Simulation summary

KGeH in P21/m was studied in r2SCAN+rVV10, where its rms displacement along one axis at 0 K (K) equals 0.066 Å, its rms displacement along one axis at 0 K (Ge) equals 0.050 Å and its rms displacement along one axis at 0 K (H) equals 0.146 Å.
KAuF4 in I4/mcm was studied in r²SCAN, where its rms displacement along one axis at 0 K (K) equals 0.061 Å, its rms displacement along one axis at 0 K (Au) equals 0.038 Å and its rms displacement along one axis at 0 K (F) equals 0.074 Å.
Within r2SCAN+U, InMoO4 in P21/c is found to have a rms displacement along one axis at 0 K (In) of 0.034 Å, a rms displacement along one axis at 0 K (Mo) of 0.031 Å and a rms displacement along one axis at 0 K (O) of 0.055 Å.
Sr2AuAs in Fm-3m was studied in r2SCAN+rVV10, where its rms displacement along one axis at 0 K (Sr) equals 0.045 Å, its rms displacement along one axis at 0 K (Au) equals 0.044 Å and its rms displacement along one axis at 0 K (As) equals 0.046 Å.
NaGaSi2O6 clinopyroxene was studied in r²SCAN, where its rms displacement along one axis at 0 K (Na) equals 0.064 Å, its rms displacement along one axis at 0 K (Ga) equals 0.036 Å, its rms displacement along one axis at 0 K (Si) equals 0.039 Å and its rms displacement along one axis at 0 K (O) equals 0.054 Å.
Within r²SCAN, LaCuO3 in Ama2 is found to have a rms displacement along one axis at 0 K (La) of 0.032 Å, a rms displacement along one axis at 0 K (Cu) of 0.037 Å and a rms displacement along one axis at 0 K (O) of 0.057 Å.
Sr2Mn2O5 in Pbam was studied in r2SCAN+U, where its rms displacement along one axis at 0 K (Sr) equals 0.039 Å, its rms displacement along one axis at 0 K (Mn) equals 0.036 Å and its rms displacement along one axis at 0 K (O) equals 0.058 Å.
NaCrSi2O6 in C2/c was studied in r2SCAN+U, where its rms displacement along one axis at 0 K (Na) equals 0.063 Å, its rms displacement along one axis at 0 K (Cr) equals 0.035 Å, its rms displacement along one axis at 0 K (Si) equals 0.039 Å and its rms displacement along one axis at 0 K (O) equals 0.054 Å.
Within r²SCAN, NiCr3S6 in R-3 is found to have a rms displacement along one axis at 0 K (Ni) of 0.049 Å, a rms displacement along one axis at 0 K (Cr) of 0.044 Å and a rms displacement along one axis at 0 K (S) of 0.049 Å.
CaGeWO6 in P-31c was studied in r²SCAN, where its rms displacement along one axis at 0 K (Ca) equals 0.050 Å, its rms displacement along one axis at 0 K (Ge) equals 0.037 Å, its rms displacement along one axis at 0 K (W) equals 0.031 Å and its rms displacement along one axis at 0 K (O) equals 0.055 Å.
Within r²SCAN, SrGa4O7 in Pmn21 is found to have a rms displacement along one axis at 0 K (Sr) of 0.051 Å, a rms displacement along one axis at 0 K (Ga) of 0.040 Å and a rms displacement along one axis at 0 K (O) of 0.061 Å.
LiLa2FeO6 in R-3 was studied in r2SCAN+U, where its rms displacement along one axis at 0 K (Li) equals 0.080 Å, its rms displacement along one axis at 0 K (La) equals 0.034 Å, its rms displacement along one axis at 0 K (Fe) equals 0.034 Å and its rms displacement along one axis at 0 K (O) equals 0.060 Å.
Within r²SCAN, scheelite CaWO4 is found to have a rms displacement along one axis at 0 K (Ca) of 0.048 Å, a rms displacement along one axis at 0 K (W) of 0.031 Å and a rms displacement along one axis at 0 K (O) of 0.059 Å.
Y3ONTe2 in Pnma was studied in r²SCAN, where its rms displacement along one axis at 0 K (Y) equals 0.039 Å, its rms displacement along one axis at 0 K (O) equals 0.055 Å, its rms displacement along one axis at 0 K (N) equals 0.055 Å and its rms displacement along one axis at 0 K (Te) equals 0.039 Å.
Within r²SCAN, Ag6MgF8 in R-3 is found to have a rms displacement along one axis at 0 K (Ag) of 0.049 Å, a rms displacement along one axis at 0 K (Mg) of 0.052 Å and a rms displacement along one axis at 0 K (F) of 0.071 Å.
ZnGeN2 in P21/c was studied in r²SCAN, where its rms displacement along one axis at 0 K (Zn) equals 0.041 Å, its rms displacement along one axis at 0 K (Ge) equals 0.034 Å and its rms displacement along one axis at 0 K (N) equals 0.050 Å.